Computed values

At the optB88-vdW//r²SCAN+rVV10 level, the reaction SiH2(NEt2)2 → SiH(NEt2)2* + H* (SiH2(NEt2)2 = bis(diethylamino)silane) at a full inhibitor layer of butanethiol (bound by BuSH → C4H9* + S* + ½ H2; 2.7 per nm²), less one molecule per cell, on bare W(110) (1.48 nm² cell) (remark: not checked against measurements) shows an adsorbed-product state energy with respect to the isolated reactants of -2.84 eV. At the r²SCAN+rVV10//rev-vdW-DF2 level, the elementary step CH3NH2* → CH3NH* + H* at the Co/Si-terminated (110) surface of CoSi2 (remark: the same calculation in rev-vdW-DF2 missed its lab check) shows an activation energy from the adsorbed reactant of 0.85 eV and an ETS relative to the gas-phase reactant of -0.49 eV. According to optB88-vdW//rev-vdW-DF2, BH2 on Ir(111) with 21.3 preadsorbed B atoms per nm² (1.03 nm² cell) (remark: the same calculation in rev-vdW-DF2 missed its lab check on clean surfaces; the search may have missed a lower arrangement of the layer) has an E_f (vs. BH3(g), H2(g)) of -2.03 eV and an adsorption energy relative to that on the clean surface (positive = destabilized) of 0.00 eV. According to r²SCAN, an O atom (bonded to 2 In and 2 Ga; 3.05 Å from the defect) at an O vacancy holding two H (charge +2; as one H on metal and a hydroxyl; the missing O was bonded to 3 In and 1 Zn; nearest metals In at 2.0 Å, Zn at 2.1 Å, In at 2.3 Å, In at 2.7 Å and Ga at 3.1 Å) in amorphous InGaZnO_x (In/Ga/Zn molar ratio 4/2/3) (remark: not checked against measurements; a learned potential made the glass; without the cell's charged background, about 0.2 eV higher per unit of positive charge; with the core hole its sign may differ) has an initial-state O 1s core-level binding energy shift relative to the O average in the defect-free film of 0.07 eV and an initial-state O 1s core-level shift (CLS) from the same atom's binding energy in the pristine structure of 0.23 eV. According to LAK on r²SCAN geometries, a Ga atom (bonded to 5 O; to 4 O without the defect; 3.93 Å from the defect) at interstitial H (charge -1; as a hydroxyl; nearest metals Zn at 2.2 Å, Ga at 2.4 Å, Ga at 2.6 Å, In at 2.7 Å and Ga at 3.1 Å) in amorphous form of InGaZnO4 (remark: such values missed their lab check; a learned potential made the glass; the structure isn't a minimum in HSE06; metals trap two of the electrons, and in HSE06 such forms are almost never as stable as charge +1; includes a lasting rearrangement of the glass) has a ⁷¹Ga quadrupole coupling C_Q (eQV_zz/h) of -12.0 MHz. According to HSE06, (Zn, Ge)-codoped w-AlN with Zn on 4.17% and Ge on 4.17% of cation sites (stress-free, one quasi-random Al44Zn2Ge2N48 cell, single domain) (remark: not checked against measurements) has a 33 component of the piezoelectric stress tensor e of 1.46 C/m², a 31 component of the piezoelectric stress tensor e of -0.58 C/m², a 15 component of the piezoelectric stress tensor e of -0.32 C/m² and an e31,f of -0.99 C/m². According to transition-state theory on r²SCAN+rVV10, the reaction Si-N + HF → Si-F + H-N of one molecule with one Si-N bond in SiOCN glass (H atomic fraction 11%, model stoichiometry Si40O40N18C10H14) (at one 1.72 Å bond picked as typical, with the attacked Si bonded to 2 O and 2 N, and the leaving N to 3 Si at angles of 118° and 118° to the bond) (remark: not checked against measurements; the glass is a bond-switching model; other bonds change too; the highest of 2 saddles; rough, as the saddle's unstable mode wasn't resolved; the attacked bond doesn't fully break; no tunnelling or back reaction) has a base-10 logarithm of the ZPE-inclusive rate prefactor in s⁻¹ at 900 °C of 11.8. According to r²SCAN, the Σ5 (210)[001] symmetric tilt grain boundary in CsCl-type IrAl (remark: not checked against measurements) has an EGB of 1.475 J/m2 and an excess volume divided by interface area, δV of 0.44 Å. At the LAK level, C15 NaPt2 (r2SCAN structure) shows a ⟨vF⟩ of 8.35 ×10⁵ m/s. According to HSE06 + Boltzmann transport with a constant mean free path, CsCl-type LaTl (r2SCAN structure) (remark: not checked against measurements) has an orbital MR (B ⊥ I, Bλ = 100 T nm, three-axis average) of 0.88 %, an orbital MR (B ⊥ I, Bλ = 1000 T nm, three-axis average) of 30 %, a longitudinal orbital magnetoresistance Δρ/ρ at Bℓ = 100 T nm, averaged over three axes of 0.30 % and a longitudinal orbital magnetoresistance Δρ/ρ at Bℓ = 1000 T nm, averaged over three axes of 6.7 %. According to HSE06, the fluorine-on-oxygen substitutional defect in amorphous indium-gallium-zinc oxide (In:Ga:Zn molar ratio of 1:3:6) (at an O site originally bonded to Ga at 1.83 Å, Zn at 1.94 Å, Zn at 1.94 Å, Zn at 2.40 Å) (remark: a learned potential made the glass; not checked against measurements; one site in one model) has a reaction energy for filling the oxygen vacancy with ½F2 (charge state 0 → +1, Fermi level at the CBM, negative if favorable) of -3.95 eV and a reaction energy for filling the oxygen vacancy with ½F2 (charge state +2 → +1, Fermi level at the CBM, negative if favorable) of -4.50 eV. According to transition-state theory on HSE06-D3(BJ)//r²SCAN+rVV10, the reaction Mg(C5H5)2(g) + H* → MgC5H5* + C5H6(g) (exchange with a surface group; the molecule's C atom bonds to the surface group's H atom, and the rest of the molecule stays on the surface) at a surface P atom on H-covered GaP(001)-2×2 (one H on each dimer, 1.18 nm² cell) (remark: not checked against measurements) has a log10(k/s⁻¹) from the adsorbed state at 400 °C of 5.1, a log10(k/s⁻¹) from the adsorbed state at 550 °C of 6.5 and a log10(k/s⁻¹) from the adsorbed state at 700 °C of 7.5. At the r²SCAN-D4//ωB97X-D3(BJ) level, gaseous ReOF (name: fluorooxorhenium) (remark: not checked against measurements) shows a vertical ionization potential of 9.08 eV, an adiabatic ionisation energy of 9.03 eV, an EA_vert of 1.82 eV, an electron affinity E(optimized neutral) − E(optimized anion) of 2.07 eV and a vertical photodetachment energy of the anion of 2.24 eV. According to r²SCAN+rVV10, MoCl5 adsorbed on a full inhibitor layer of 2,2,6,6-tetramethyl-3,5-heptanedione (enol) (bound by Hthd → C11H19O2* + ½ H2; 1.3 per nm²) on bare Mo(110) (1.54 nm² cell) has a shortest distance from the molecule's Cl to the surface's Mo of 2.47 Å, a shortest Mo_mol···Mo_surf contact of 2.57 Å, a precursor Mo height relative to the top of the undisturbed layer (highest heavy atom) of -2.4 Å and a Bader charge of the adsorbate of -2.11 e. According to r²SCAN+rVV10, the reaction O-H* + Ta(NtBu)(NEt2)3 → O-Ta(NtBu)(NEt2)2* + HNEt2 (first ligand exchange) on hydroxylated m-HfO2(-111) with 2.3 terminal and 2.3 bridging OH groups per nm² (1.31 nm² cell) has a bond distance of the new Ta-O bond in the product state of 2.01 Å. At the r²SCAN+rVV10 level, the etch step (*O)Si(OH)3 + H2O(g) → *OH + Si(OH)4(g) (H2O breaking the last Si-O back bond; once the site has reacted with 2 H2O) on amorphous SiO2 with a surface OH density of 4.1 nm⁻² (at the Si that starts bonded to O at 1.62, O at 1.63, O at 1.63 and O at 1.63 Å, whose 1.63 Å bond breaks, 1.45 nm² cell) (remark: one patch of a glass that a learned potential made; one site of one small amorphous model; the surface is metastable, as it has a lower form) shows an E_HOMO − E_vac of the slab before reaction of -7.85 eV, a lowest unoccupied level of the slab relative to the vacuum level before reaction of -1.60 eV and an outward dipole moment of the cell at the TS relative to the unreacted surface of -0.04 e Å. According to rev-vdW-DF2, gaseous Ir(C12H21Si)(C2H4)2 (C12H21Si has SMILES Cc1c(C)c([Si](C)(C)C)[c-](C)c1C) (from the crystal with space group P-1, 2 formula units per primitive cell, hypothetical packing copied from the Rh analogue) has an electric dipole moment of 2.49 D and a mean Ir-C bond length of 2.195 Å. According to ωB97M-V/SMD//B3LYP-D4 with 12 explicit outer waters, C6H5O⁻ in water (singlet; ligand, in any protonation state: phenolate) has an average total charge on the outer waters (IAO analysis) of -0.34 e. According to PBE0-D3(BJ), the gas-phase reaction CdMe2 + H2O → CdMe(OH) + CH4 has an imaginary frequency of the transition state (absolute value) of 1380 cm⁻¹, a length of the O-H bond being cleaved at the first-order saddle point of 1.240 Å, a length of the Cd-C bond being cleaved at the first-order saddle point of 2.415 Å, a r‡(C···H), forming of 1.409 Å and a r‡(Cd···O), forming of 2.212 Å. At the RPBE//PBE0-D3(BJ) level, the gas-phase reaction Ru(dmpd)2 → Ru(CH3C(CH2)CHC(CH2)CH2) + Hdmpd (Hdmpd: 2,4-dimethyl-1,3-pentadiene, dmpd: 2,4-dimethylpentadienyl) (remark: not checked against measurements) shows a molar reaction enthalpy at 298 K of 287.3 kJ/mol. According to rev-vdW-DF2, H2O(ads) → OH(ads) + H(ads) on the Rh(111) surface (remark: this method missed its lab check) has an activation energy from the adsorbed reactant of 0.92 eV and an ETS relative to the gas-phase reactant of 0.41 eV. At the r²SCAN on an unrelaxed geometry taken from a crystal level, gaseous Co2Sn2(Me)6(C2)(CO)6 (C2 has SMILES [C-]#[C-]) (from the crystal with space group P-1, 2 formula units per primitive cell) shows an energy of the S = 1 state relative to the S = 0 state of 157 kJ/mol, an energy of the S = 2 state relative to the S = 0 state of 472 kJ/mol, an energy of the S = 3 state relative to the S = 0 state of 770 kJ/mol, an energy of the S = 4 state relative to the S = 0 state of 1134 kJ/mol and an energy of the S = 5 state relative to the S = 0 state of 1497 kJ/mol. At the r²SCAN+rVV10 with HSE06 band edges level, interstitial H in 2H-WSe2 (P63/mmc) (remark: such peaks were too low in GaN; not checked against measurements) shows an emission peak energy for radiative hole capture in charge state 0 of 0.99 eV. At the harmonic transition-state theory on RPBE//rev-vdW-DF2 level, HCHO(ads) → CH2(ads) + O(ads) on the Pt(111) surface shows a log₁₀(k_−1/s⁻¹), reverse step, per site with θ = 1 for each reacting adsorbate, T = 300 °C of 2.2 and a log₁₀ of the surface reaction probability per collision from the gas phase at 300 °C of -18.8.